First-principles data

r2SCAN predicts that CsBa2Ni2H11 [#139] has a field gradient Vzz (Cs) of 0.93 ×10²¹ V/m², a field gradient's asymmetry (Cs) of 0.00, a quadrupole coupling size (Cs) of 0.077 MHz, a highest NQR line (Cs) of 0.017 MHz, a field gradient Vzz (Ba) of 0.92 ×10²¹ V/m² and a field gradient's asymmetry (Ba) of 0.00.

r2SCAN predicts that Zn2PaNpO8 [C2/m] has a field gradient Vzz (Zn) of -8.16 ×10²¹ V/m², a field gradient's asymmetry (Zn) of 0.29, a quadrupole coupling size (Zn) of 24.1 MHz, a highest NQR line (Zn) of 7.11 MHz, a field gradient Vzz (Pa) of 68.7 ×10²¹ V/m² and a field gradient's asymmetry (Pa) of 0.28.

r2SCAN+rVV10 predicts that C10H19NO6 [#1] has a field gradient Vzz (N) of -10.5 ×10²¹ V/m², a field gradient's asymmetry (N) of 0.06, a quadrupole coupling size (N) of 5.18 MHz and a highest NQR line (N) of 3.95 MHz.

r2SCAN+rVV10 predicts that Ruddlesden-Popper Ba3Zr2S7 [#136] has a field gradient Vzz (Zr) of -2.55 ×10²¹ V/m², a field gradient's asymmetry (Zr) of 0.50, a quadrupole coupling size (Zr) of 10.8 MHz and a highest NQR line (Zr) of 3.11 MHz.